When orthorhombic TiCa₂Se₄ (Cmmm) is calculated with GW (G0W0 from r2SCAN), the computed lowest direct bandgap is 1.654 eV and the median photon energy of the optical transitions is 5.218 eV.
When tetragonal Ni₆SnCo (P4/mmm) is calculated with PBEsol+DMFT, the largest long-lived d-shell local moment in the paramagnetic state is 1.498 μB and the maximum equal-time d-shell moment is 1.831 μB.
We ran optPBE-vdW on rhombohedral SnHg₄Se₂Te₃ (R3̄m) and found that its computed bandgap is 0.00 eV.
When monoclinic MoNb₂HfC₄ (C2/m) (+1.5% [001] uniaxial strain) is calculated with DFT-r2SCAN, the maximum first-shell bond length around niobium is 2.317 angstrom and the average lateral strain is -0.378 %.
When tetragonal Bi₃Sr₄Li₄Sb (I4mm) (+1.5% [100] uniaxial strain) is calculated with MVS, the computed lowest direct bandgap is 1.408 eV.
When trigonal VTiS₂ (P312) is calculated with r2SCAN-L (remark: doubtful: it includes the strain energy of another functional's geometry), the formation energy per atom is -1.24 eV per atom.
We ran HLE17 on cubic Al₄CoFeO₈ (F4̄3m) (remark: not the ground state) and found that its magnetization M is 0.50 μB/atom.
Measurements on unstrained MnSe (NaCl type, Fm-3m) find a band gap of 2.5 eV. When trigonal MnSe (P3̄m1) (biaxial ε∥ = -2%, (0001) plane) is calculated with r2SCAN+rVV10, the computed bandgap is 1.32 eV.
When orthorhombic Ni₂YB₂ (Fddd) (-2% [001] uniaxial strain) is calculated with DFT-HSE06, the N(E) within ~0.2 eV of EF is 0.325 states/eV per atom, the energy relative to the unstrained structure is 2.318 meV/atom and the uniaxial normal stress (compression negative) is -3.131 GPa.
We ran mBEEF on VCu3 (P63/mmc) and found that its magnetization M is 0.00 μB/atom.
We ran DFT-r2SCAN on rhombohedral ordered In₀.₇₅Ga₀.₂₅As₀.₂₅Sb₀.₇₅ (R3m) and found that its atomic volume is 32.0 Å³/atom.
When SrAgTeF (P4/nmm) is calculated with DFT-PBEsol, the bulk modulus B0 is 54 GPa.
We ran PET-OMat-S (machine-learned potential) on monoclinic ordered CoCu₂Al₂.₅In₁.₅ (C2) and found that its atomic volume is 15.6 Å³/atom.
We ran DFT-PBEsol on Ba2CdSeO6 (Fm-3m) and found that its formation energy per atom is -1.78 eV per atom.
When orthorhombic Co₂YCaSi (Imm2) (in the CaYCo₂Ga lattice) is calculated with DFT-r2SCAN, the mean nearest-neighbour distance is 2.559 angstrom and the mean Si-site bond distance (CN = 4) is 2.338 angstrom.
When Sn3SeTe2 (I4/mmm) (on the lattice of Ge3SeTe2) is calculated with DFT-r2SCAN, the computed bandgap is 0.00 eV.